AgZrCl5 [C2/c] was studied in r2SCAN+rVV10, where its average electron effective mass equals 1.40 m₀.